Calculated properties

## AgRh5La8 [I-4], copper substituting for rhodium (Cu_Rh) (site 2 of 2), 1 out of 10
r²SCAN results
density of states within about 0.4 eV of the Fermi level: 0.710 states/eV per atom

## W6Ti [R-3m], neutral titanium-site vacancy (V_Ti), supercell of 28 atoms
r²SCAN results
density of states within about 0.4 eV of the Fermi level: 0.535 states/eV per atom

## 1T-HfTe2 [P-3m1], arsenic substituting for tellurium (As_Te), 1 out of 18
rVV10 results
density of states within about 0.4 eV of the Fermi level: 0.239 states/eV per atom

## Pt2Sn2TiSe10 [C2/m]
rVV10 results
density of states within about 0.4 eV of the Fermi level: 0.289 states/eV per atom

## Y2BaS3 [P-3m1], bromine substituting for sulfur (Br_S) (next to 3 Ba and 3 Y), x_Br = 8.33%
BEEF-vdW results
density of states within about 0.4 eV of the Fermi level: 0.409 states/eV per atom

## TiSe2 [P63/mmc]
r2SCAN+rVV10 results
density of states within about 0.4 eV of the Fermi level: 0.443 states/eV per atom

## AuIrNb6 [Pm-3]
SOGGA results
density of states within about 0.4 eV of the Fermi level: 0.894 states/eV per atom

## Ta2Si [Pnma]
BLYP results
density of states within about 0.4 eV of the Fermi level: 0.368 states/eV per atom

## A15 PtV3 [Pm-3n], tungsten substituting for platinum (W_Pt), 1 out of 8
HSE06 results
density of states within about 0.4 eV of the Fermi level: 0.648 states/eV per atom

## B2 AgY
vdW-DF-cx results
density of states within about 0.4 eV of the Fermi level: 0.839 states/eV per atom

## RhCo4Ga5 [P4/mmm], neutral Rh vacancy, 40-atom cell
r2SCAN+rVV10 results
density of states within about 0.4 eV of the Fermi level: 0.451 states/eV per atom
spin polarisation near the Fermi level: 13.88 %
net spin moment of the cell: 8.072 μB
largest spin moment on one atom: 0.746 μB

## FeRh2S4 [I41/amd], neutral C interstitial, 28-atom cell
HSE06 results
density of states within about 0.4 eV of the Fermi level: 0.369 states/eV per atom

## Cu2PSe4 [I-42m], sulfur substituting for selenium (S_Se), 1 out of 20
r²SCAN results
density of states within about 0.4 eV of the Fermi level: 0.656 states/eV per atom

## AlCoHf [P31m]
MS-B86bl results
density of states within about 0.4 eV of the Fermi level: 0.672 states/eV per atom

## NiLaO3 [R-3c]
r²SCAN results
density of states within about 0.4 eV of the Fermi level: 0.276 states/eV per atom

## PtYMg5 [Cmcm], calcium substituting for magnesium (Ca_Mg) (10-fold site), 1 out of 30
PBEsol results
density of states within about 0.4 eV of the Fermi level: 0.496 states/eV per atom

## In3Pd2 [P-3m1], titanium substituting for indium (Ti_In) (6-fold site), 1 out of 18
r²SCAN results
density of states within about 0.4 eV of the Fermi level: 0.352 states/eV per atom

## MnIn2SnO6 [R-3]
vdW-DF results
remark: not the ground state
density of states within about 0.4 eV of the Fermi level: 0.159 states/eV per atom
spin polarisation near the Fermi level: 95.14 %
largest spin moment on one atom: 4.462 μB

## Sn4Co3 [R-3m]
PBEsol results
density of states within about 0.4 eV of the Fermi level: 0.899 states/eV per atom

## SnGe3 [R3m]
LDA results
density of states within about 0.4 eV of the Fermi level: 0.077 states/eV per atom

## La8GeP3Te4 [R-3m], S substituting for Te (site 1 of 2), 1 in 8
PBEsol results
density of states within about 0.4 eV of the Fermi level: 0.371 states/eV per atom

## MoB3 [R-3m], gallium substituting for boron (Ga_B), 1 out of 24
LAK results
density of states within about 0.4 eV of the Fermi level: 0.127 states/eV per atom

## RhCa3Sr [R-3m], cadmium substituting for calcium (Cd_Ca), 1 out of 21
r2SCAN+D3(BJ)-ATM results
density of states within about 0.4 eV of the Fermi level: 0.722 states/eV per atom

## AlRh9V2 [P4/mmm]
r2SCAN+D3(BJ)-ATM results
density of states within about 0.4 eV of the Fermi level: 0.749 states/eV per atom